Simulation summary

crystal; space group; functional; d_avg (Al site to first-shell neighbours) [Å]
Al6N2P3As; Cm; r²SCAN; 2.099
SbAl3N4; Cm; r²SCAN; 1.844
RbLi3Al4H4; Pm; GGA-PBEsol; 1.707